{"compound": "regular Si-Si bond with added F near the interface of nitrided SiO2 on Si(001)", "system": "Si side of interface 1, d = 1.2 Å", "method": "HISS", "remark": "one site in one model; shallow levels aren't counted; the defect moves or rebonds away from this site", "equilibrium trap charge state with E_F at E_v of Si [e]": 1, "defect charge state with the Fermi level at the Si conduction band edge [e]": -1}
{"compound": "Si vacancy with added 2 H near the interface of Si3N4 on Si(001)", "system": "Si side of interface 1, d = 3.8 Å", "method": "HISS", "remark": "one site in one model; shallow levels aren't counted", "equilibrium trap charge state with E_F at E_v of Si [e]": 2, "defect charge state with the Fermi level at the Si conduction band edge [e]": -1}
{"compound": "Si dangling bond (backed by three Si) near the interface of HfO2/nitrided SiO2 on Si(001)", "system": "1.1 Å beneath the top (001) surface of Si in contact with SiO2, interface 1", "method": "TASK", "remark": "one site in one model; shallow levels aren't counted", "equilibrium trap charge state with E_F at E_v of Si [e]": 1, "defect charge state with the Fermi level at the Si conduction band edge [e]": -1}